- hydroxylated bixbyite In₂O₃(111) with a bridging OH coverage of 3.4 per nm², in which 1.1 OH per nm² have been replaced by Br, in-plane supercell area: 1.78 nm2: HSE06//r2SCAN+rVV10 shift of the vacuum level from the unmodified surface (against the potential deep in the slab) 0.74 eV
- Cl-exchanged Si(110):H (one H per top Si atom) with 9.6 H per nm² converted to Cl, in-plane supercell area: 1.25 nm2: HSE06//r2SCAN+rVV10 (remark: r2SCAN+rVV10 missed its lab check on level shifts) shift of the vacuum level from the unmodified surface (against the potential deep in the slab) 1.33 eV
- a rearranged form of amorphous InGaZnO4 with OH, after replacing 6.9 OH per nm² by F, 1.16 nm² cell: HSE06//r2SCAN+rVV10 (remark: one patch of a glass that a learned potential made) shift of the vacuum level from the unmodified surface (against the potential deep in the slab) 1.77 eV
- pristine monoclinic ZrO₂(1̄11) slab after swapping 6.8 O atoms per nm² for 2 Cl atoms each, in-plane supercell area: 1.33 nm2: r2SCAN+rVV10 (remark: a rebuilt layer, which a real surface needn't reach) shift of the vacuum level from the unmodified surface (against the potential deep in the slab) 1.54 eV